Computed values

formula, space group, system, measured, functional, work function [eV]
Ti3Ru2(110) slab, "P4/mmm, No. 123", 6.5 Å film, -, HSE12, 4.48
hexagonal CoS(10-10) slab, -, 11.4 Å film, "CoS (P63/mmc): work function 4.21 eV (powder, UPS)", GGA-PBEsol, 5.24
Y6CuSe3S2(010) slab, "C2/m, No. 12", 17.8 Å film, -, HISS, 2.59
CsCl-type NpAs(110) slab, -, 9.7 Å film, -, r²SCAN, 3.78
ScO(11-20) slab, "R-3m, No. 166", 9.8 Å film, -, HISS, 2.56
ScTaCo2Bi2(110) slab, "Pmn2_1, No. 31", 7.7 Å film, -, GGA-PBEsol, 3.77
BaAg2BSe4, I-42m, "(100) surface, 10.2 Å film", -, HSE, 5.43
RhCo(001) slab, "P2/m, No. 10", 18.9 Å film, -, LDA, 5.18